Computed values

We ran r2SCAN meta-GGA on AgNO<sub>3</sub> (No. 18) (remark: doubtful: it includes the strain energy of another functional's geometry) and found that its structural energy difference relative to the R3c form is 19.54 meV per atom.